Simulation summary

RbNpVBr₆ [#163] was studied in r2SCAN+U, where its net magnetic moment equals 0.78 μB per atom.

Cs₂Ac₂PaS₆ [#12] was studied in r2SCAN+rVV10, where its net magnetic moment equals 0.09 μB per atom.

GaHfMoO₆ [#102] was studied in r2SCAN+U, where its net magnetic moment equals 0.00 μB per atom.

ZrMn₆Al₆ [#44] was studied in r2SCAN, where its net magnetic moment equals 0.00 μB per atom.

Within r2SCAN, La₂FeB₁₀ [#55] is found to have a net magnetic moment of 0.00 μB per atom.

V₃OF₅ [#12] was studied in r2SCAN+U, where its net magnetic moment equals 0.00 μB per atom.

Within r2SCAN+U, FeBO₃ [#194] is found to have a net magnetic moment of 0.00 μB per atom.

Within r2SCAN, VCuZn3 [C2/m] is found to have a net magnetic moment of 0.00 μB per atom.

Mn₂FeAlC [#123] was studied in r2SCAN, where its net magnetic moment equals 0.00 μB per atom.

YbTi(PO4)2 [C2/m] was studied in r2SCAN+U, where its net magnetic moment equals 0.00 μB per atom.

CeB₂O₄F [#61] was studied in r2SCAN+U, where its net magnetic moment equals 0.12 μB per atom.

Zr₂FeGe₂ [#127] was studied in r2SCAN, where its net magnetic moment equals 0.00 μB per atom.